First-principles data

With DFT (PBE), we obtain for Ta4MoS8 (P-3m1) a calculated band gap of 0.0 eV.
With DFT (PBE), we obtain for CoCuAl (P3m1) a net magnetic moment μ of 0.4 μB per atom.
With DFT (PBE), we obtain for Sr2SnTiO6 (P4/mmm) an average volume per atom of 13 A^3/atom.
With DFT (PBE), we obtain for PtPb4 (P4/nbm) (at 6 GPa) (remark: doubtful: the k-mesh, or the interpolation on it, may be too coarse) a density of states N(E) averaged over approximately EF ± 0.2 eV of 0.464 states/eV per atom.